Computed values

formula & space group & system & theory & result \\
\hline
C3Sc2Y4 & No. 12 & - & HSE06 & min. optical phonon freq. at Γ (imag. as negative) 121.5 cm^-1 \\
ordered Ba0.5Ca0.5ZnGe & No. 164 & - & HSEsol & min. optical phonon freq. at Γ (imag. as negative) 65.00 cm^-1 \\
F6MnMo & No. 148 & - & PET-OMat-S (machine-learned potential) & min. optical phonon freq. at Γ (imag. as negative) 63.42 cm^-1 \\
ordered InP0.8As0.2 & No. 44 & - & r2SCAN & min. optical phonon freq. at Γ (imag. as negative) 51.42 cm^-1; mean phonon thermal conductivity κph at a temperature of 300 K 38.29 W/mK; direction-averaged lattice contribution to the thermal conductivity at 300 K with every element isotopically pure 38.44 W/mK \\
GeIn2O6Zn & No. 148 & - & r2SCAN & min. optical phonon freq. at Γ (imag. as negative) 113.6 cm^-1; mean phonon thermal conductivity κph at a temperature of 300 K 3.826 W/mK; lattice thermal conductivity perpendicular to the c axis at 300 K 3.938 W/mK; direction-averaged lattice contribution to the thermal conductivity at 300 K with every element isotopically pure 3.837 W/mK \\
ordered Sc0.5Al0.5N & No. 166 & - & PET-OMAD-S (machine-learned potential) & min. optical phonon freq. at Γ (imag. as negative) 211.9 cm^-1; mean phonon thermal conductivity κph at a temperature of 300 K 24.14 W/mK; lattice thermal conductivity perpendicular to the c axis at 300 K 24.64 W/mK; κL along the c axis at 300 K 23.15 W/mK; direction-averaged lattice contribution to the thermal conductivity at 300 K with every element isotopically pure 24.15 W/mK \\
AlInMgSc & No. 47 & - & HSE12s & min. optical phonon freq. at Γ (imag. as negative) 141.6 cm^-1 \\
Nb2Ru & No. 123 & - & PBEsol & min. optical phonon freq. at Γ (imag. as negative) 78.76 cm^-1 \\
Ni2Sc2Si & No. 71 & - & HSE06 & min. optical phonon freq. at Γ (imag. as negative) 163.0 cm^-1 \\
Ga2S4Sb & No. 87 & +2.4% (001) biaxial strain, out-of-plane dimension fixed & r2SCAN & min. optical phonon freq. at Γ (imag. as negative) -46.49 cm^-1 \\
Y3Cu2Ag & P4/mmm & - & PBEsol & min. optical phonon freq. at Γ (imag. as negative) 66.72 cm^-1; phonon-limited in-plane resistivity ρab at 300 K 20.61 uOhm cm; c-axis resistivity due to electron-phonon scattering at 300 K 24.07 uOhm cm; e-ph coupling constant 0.378; mean free path le of conduction electrons at 300 K 6.234 nm \\
ordered Sc3Au2Al0.5In0.5 & No. 139 & - & PET-OMat-S (machine-learned potential) & min. optical phonon freq. at Γ (imag. as negative) 29.14 cm^-1 \\
Ti2Ta5Mo & I4/mmm & - & PBEsol & min. optical phonon freq. at Γ (imag. as negative) 79.52 cm^-1; phonon-limited in-plane resistivity ρab at 300 K 30.39 uOhm cm; c-axis resistivity due to electron-phonon scattering at 300 K 26.05 uOhm cm; e-ph coupling constant 1.403; mean free path le of conduction electrons at 300 K 2.009 nm \\
In4Al2AsPSb4 & C2 & - & r2SCAN & min. optical phonon freq. at Γ (imag. as negative) 41.44 cm^-1 \\
AlB4N3P2 & R3m & - & PET-OMAD-S (machine-learned potential) & min. optical phonon freq. at Γ (imag. as negative) 151.3 cm^-1 \\
As2In3N & No. 156 & +2% (10-10) biaxial strain & r2SCAN & min. optical phonon freq. at Γ (imag. as negative) 38.88 cm^-1 \\